Computed values

Ti2Nb2CN3 [P4mm, no. 99], neutral niobium vacancy (next to 4 C and 2 N), 32-atom cell, chemical potentials of the pure elements | SCAN+rVV10 (remark: doubtful: it includes the strain energy of another functional's geometry) | energy of formation: 3.4 eV
CoPt2Pd [P4/mmm, no. 123] | EAM (force field) (remark: without LO-TO splitting) | highest optical phonon frequency at Γ: 242 1/cm
rutile (titanium dioxide) | PBEsol | calculated maximum bandgap in the neighbourhood of the Fermi energy: 1.868 eV | calculated energy separation between the highest filled and lowest empty states: 1.868 eV [measured: band gap = 3.0 eV (rutile)]
Y3NiCu2Al3 [P31m, no. 157] | HSE06 | average DOS within approximately ±0.4 eV of the Fermi level: 0.567 states/eV per atom
Rb3CoH6 (110) [Fm-3m, no. 225], film thickness 8.9 Å | r²SCAN+rVV10 | E_vac − E_VBM: 2.9 eV
Zr4FeGa [P4/mcc, no. 124], neutral gallium interstitial, periodic cell with 24 atoms | r2SCAN | maximum host-atom displacement: 2.701 Å
Cu7GaSi2 (100) [I4/mmm, no. 139], film thickness 5.9 Å | HSE06 | calculated bandgap: 0.0 eV
Ag3LaGa2O6 [C2/m, no. 12] | HSE06 (remark: doubtful: the cell and its end members may not have kept one structure) | ΔH_mix relative to AgGaO2 (R-3m) and AgLaO2 (R-3m): 92.76 meV per atom
HfPo [P63/mmc], (11-20) surface, 7.4 Å film | PBEsol | average DOS within approximately ±0.4 eV of the Fermi level: 0.607 states/eV per atom
LiBaBi (11-20) [P6_3/mmc, no. 194], film thickness 12.4 Å | r2SCAN | E_vac − E_VBM: 3.3 eV
CoPd2Pt2Ni4 [Imm2, no. 44] | r2SCAN | total magnetic moment per atom: 0.7 Bohr magnetons per atom
Zr5Se4 (001) [I4/m, no. 87], film thickness 3.6 Å | PET-MAD-S 1.6 (machine-learned potential) | γ_surf: 1.3 J/m²
InGa2Al5As8 [Cm], B substituting for Al (site 1 of 5), 1 in 10 | B3LYP+SOC | calculated maximum bandgap in the neighbourhood of the Fermi energy: 1.776 eV | calculated energy separation between the highest filled and lowest empty states: 1.776 eV
CaPb2Te3 (10-10) [P-3m1, no. 164], film thickness 11.8 Å | LDA | calculated bandgap: 0.8 eV
Na3MoCl6 [P-31c], Cr substituting for Mo, 1 in 4 | HSE06 | substitution energy: -1.1 eV
HgAsP (11-20) [R3m, no. 160], film thickness 5.1 Å | PBEsol | electron affinity: 3.9 eV
Ba2AuP [Fm-3m], (110) surface, 16.5 Å film | r²SCAN+D3(BJ)-ATM+SOC | calculated bandgap: 0.7 eV
ZrMnGe [I4/mmm] | PET-OMat-S (machine-learned potential) | C44: 82.73 GPa | Poisson's ratio (Voigt–Reuss–Hill average): 0.259 | longitudinal wave velocity of the polycrystalline aggregate: 5.488 km/s | aggregate shear-wave velocity V_S: 3.130 km/s | θ_D from elastic constants: 407.0 K
Ta3Mo2Fe (110) [P4/mmm, no. 123], film thickness 8.9 Å | HISS | total magnetic moment per atom: 0.3 Bohr magnetons per atom
Y2Sc2In3N7 [R3m], neutral In vacancy (site 1 of 3), 42-atom cell | r2SCAN | mean outward relaxation of the nearest neighbours around the defect: 0.124 Å | maximum host-atom displacement: 0.134 Å
SnSi2Ge3 [C222_1, no. 20] | GFN1-xTB (tight binding) | atomic volume: 24 Å³ per atom
Ru4Pt [P6_3/mmc, no. 194] | r2SCAN | lattice constant a: 2.716 Å | c-axis length: 21.70 Å | ρ_calc: 14.36 g/cm³ | mean nearest-neighbor separation: 2.627 Å | min. internuclear distance: 2.604 Å
Sn3Ge4C [P3m1, no. 156], neutral carbon vacancy, 32-atom cell, chemical potentials of the pure elements | HSE06 (remark: doubtful: it includes the strain energy of another functional's geometry) | energy of formation: -2.2 eV
K2MgC2O6 [R-3m] | WC | calculated maximum bandgap in the neighbourhood of the Fermi energy: 4.039 eV | calculated energy separation between the highest filled and lowest empty states: 4.039 eV